Crystal  Case  Functional  Remark  Shortest Ti-Cu distance from the solute [Å]  Shortest Ti-Ta distance from the solute [Å]  Q_Bader(Ti solute) [e]  Magnetic moment of the Ti solute (Hirshfeld) [μB]  Voronoi polyhedral volume of the Ti solute atom [Å^3]
interfacial Ti in the Cu(111)/TaN(111) coincidence cell (rocksalt TaN terminated by Ta)  most stable site, one solute atom per 0.72 nm², matched at 13:9 surface cells, rotated by 13.9°, TaN strained by -2.3% and -2.3%  DFT-r2SCAN  an idealized interface, with no sites tried inside the TaN; the partner has distorted  2.49  2.67  1.27  0.00  13.3